{"compound": "W3MoSe2Te6", "space_group": "No. 187", "system": "neutral antisite Te on the Se sublattice (Te(Se)), 36 atoms/cell", "method": "HISS+SOC", "calculated maximum gap around the Fermi energy [eV]": 0.509, "calculated electronic gap between occupied and empty levels [eV]": 0.509}